Q: What does r2SCAN+rVV10 give for an isolated slab with 8 metal-atom layers built from bulk P42/nmc Hf0.5Zr0.5O2 in the (112) orientation (Miller indices referred to a 3.6 × 3.6 × 5.2 Å cell, alternating Hf and Zr planes, 2 H2O adsorbed per 37 Å² cell on each surface) (remark: not checked against measurements; it may have no barrier to the lower form; only metastable)?
A: The polar displacement of the cations relative to the anions in the film's middle (in-plane magnitude) is 0.042 Å and the polar displacement of the cations relative to the anions in the film's middle (out-of-plane magnitude) is 0.000 Å.

Q: What does r2SCAN+rVV10 give for a free-standing (010) film of 4 cation layers cut from monoclinic (P21/c) HfO2 (bare) (remark: not checked against measurements; it may have no barrier to the lower form; only metastable)?
A: The polar displacement of the cations relative to the anions in the film's middle (in-plane magnitude) is 0.079 Å and the polar displacement of the cations relative to the anions in the film's middle (out-of-plane magnitude) is 0.000 Å.

Q: What does r2SCAN+rVV10 give for the 6-cation-layer rutile (P42/mnm) TiO2(100) slab in vacuum (2 by 2 cell, each surface having taken up 8 H2O for every 54 Å²) (remark: not checked against measurements)?
A: The polar displacement of the cations relative to the anions in the film's middle (in-plane magnitude) is 0.042 Å and the polar displacement of the cations relative to the anions in the film's middle (out-of-plane magnitude) is 0.000 Å.

Q: What does r2SCAN+rVV10 give for a free-standing (112) film of 8 cation layers cut from tetragonal (P42/nmc) ZrO2 (indexed on a 3.6 × 3.6 × 5.2 Å cell, with 1 × (O added as a peroxide) on each face per 37 Å² cell) (remark: not checked against measurements)?
A: The polar displacement of the cations relative to the anions in the film's middle (in-plane magnitude) is 0.048 Å and the polar displacement of the cations relative to the anions in the film's middle (out-of-plane magnitude) is 0.000 Å.